Simulation summary

According to PBE0-D3(BJ) on r²SCAN+rVV10 geometries, one Cl2 molecule in normal-density amorphous SiO2 generated by bond switching (most favorable site in one cell, center to nearest glass atom 3.1 Å before insertion, shortest contact after insertion 2.68 Å for Cl–O) (remark: not checked against measurements; the glass is a bond-switching model) has an E_sol (vs. free gas, < 0 if bound) of -0.55 eV.
According to HSE06 on r²SCAN geometries, a Ga atom (bonded to 4 O; 3.84 Å from the defect) at interstitial H (charge -1; as H on metal; nearest metals Zn at 1.6 Å, Zn at 1.8 Å, Ga at 2.9 Å, Zn at 3.2 Å and Zn at 3.3 Å) in amorphous gallium zinc oxide with an atomic Ga:Zn ratio of 1:1 (remark: such values missed their lab check; a learned potential made the glass; usually not the lowest form at this charge) has a ⁷¹Ga quadrupole coupling constant (C_Q) of -25.9 MHz.